crystal  symmetry  system  theory  remark  result
Ti2VSi3  Amm2  -0.5% biaxial strain in the (010) plane  AM05  -  volume 13.5 Å³ per atom
Co<sub>4</sub>Pd<sub>4</sub>PtRu<sub>4</sub>  I4/m, no. 87  -  BEEF-vdW  -  net magnetic moment 0.55 μB per atom
BaLaMg<sub>2</sub>  Fm-3m, no. 225  -  HSE06  doubtful: it includes the strain energy of another functional's geometry  formation energy -0.04 eV per atom
CrFeP<sub>2</sub>Sr  I-4m2, no. 119  -  r2SCAN  -  elastic constant C13 52.98 GPa; elastic constant C33 106.0 GPa; elastic constant C44 43.10 GPa; largest spin moment on one atom 1.983 μB; Poisson's ratio (Hill average) 0.251; longitudinal speed of sound in a polycrystal 5.602 km/s